{"compound": "LaMg5Ir2", "space_group": "Immm", "method": "DFT (r2SCAN)", "La 5d partial density of states at the Fermi level per eV per La atom": 0.65, "La 4f partial density of states at the Fermi level per eV per La atom": 0.092, "Ir 5d partial density of states at the Fermi level per eV per Ir atom": 0.29}